Computed values

Within HSE06+D3, Li2ZnGeTe4 in I-4 is found to have a computed band gap of 1.66 eV.
Within PBEsol+U+V (U and V by linear response), Ti2VO5 in C2/c (element: V) is found to have a largest moment of an atom by PBEsol+U+V of 2.20 μB.
Within r2SCAN, BaPd₄Ga₆ in #187 is found to have a width of the hyperbolic range of photon energy of 0.00 eV, a chroma C* of 12, a lightness L* of 86, a redness a* of -1, a yellowness b* of 12 and a least plasma energy over polarisations of 4.00 eV.
Within r2SCAN, ordered ZnSn₀.₅Ge₀.₅P₂(1 0 3) surface in #82 is found to have a surface energy of 0.94 J/m2.